Computed values

Formula & Space group & System & Functional & Remark & Result \\
\hline
h-BN & P63/mmc & interstitial Co & hybrid DFT (HSE06) & a lower state may be missing; this method missed its lab check on levels & ZPL energy for hole capture by the 0 charge state 4.31 eV; dFC (hole capture, initial charge state 0) 0.96 eV; average phonon energy for hole capture in charge state 0 89 meV; Huang–Rhys factor S (lower bound, hole capture, q = 0) 10.9; classical barrier height Eb for nonradiative h⁺ capture at q = 0 2.92 eV; luminescence peak if a centre of charge 0 captures a hole radiatively 3.35 eV \\
amorphous 1:1:2 indium-gallium-zinc oxide & - & O atom (bonded to 2 In and 1 Zn; 2.78 Å from the defect) at interstitial H (charge -1; as H on metal; nearest metals In at 1.8 Å, In at 1.9 Å, Zn at 2.2 Å, Zn at 2.9 Å and Zn at 3.2 Å) & DFT (r2SCAN) & not checked against measurements; a learned potential made the glass; usually not the lowest form at this charge; includes a lasting rearrangement of the glass; without the cell's charged background, about 0.2 eV higher per unit of positive charge; with the core hole its sign may differ & initial-state O 1s core-level binding energy shift relative to the O average in the defect-free film -0.62 eV; O 1s binding energy shift in the initial-state approximation, relative to the same atom without the defect -0.19 eV \\